| formula | space group | theory | states at the Fermi level [per eV per atom] |
|---|---|---|---|
| UZrSe4 | C2/m | r2SCAN+rVV10 | 0.38 |